First-principles data

Compound, Symmetry, System, Theory, Remark, Marcus capture barrier (electron capture at charge +2) [eV], Classical capture barrier from the configuration-coordinate curves (hole capture at charge +1) [eV], Marcus capture barrier (hole capture at charge +1) [eV]
4H-SiC, P63mc, "point defect Fe_i, total magnetic moment 0 μB for q = +2 and 1 μB for q = +1, metastable configuration at q = +1", DD-r²SCAN, "a lower electronic state was found; such barriers missed their lab check, and real ones can be far lower", 1.84, 0.43, 0.47